Calculations on Li6O(O2)2 [P-3m1, #164] with r²SCAN yield a theoretical band gap Eg of 3.11 eV. Calculations on CaPb(OH)4 [P2/m, #10] with HSE yield a theoretical band gap Eg of 3.37 eV. With GGA-PBE, we obtain for the Ca-Au compound CaAu [Pm-3m, #221] a theoretical band gap Eg of 0.00 eV. Calculations on ordered Mg0.75Zn0.25O [Pm-3m, #221] with HSE yield a theoretical band gap Eg of 4.21 eV. With HSE, we obtain for Zn3Be2Te4Se [C2] a theoretical band gap Eg of 2.85 eV. With DD-r²SCANH with spin-orbit coupling, we obtain for LiYTiO4 [Pnma] a theoretical band gap Eg of 7.41 eV. With HSE, we obtain for Y2Ge3Cl12 [P-3] a theoretical band gap Eg of 4.10 eV. Calculations on Nb4PtSiSb2 [I4/mcm, #140] with r²SCAN yield a theoretical band gap Eg of 0.00 eV.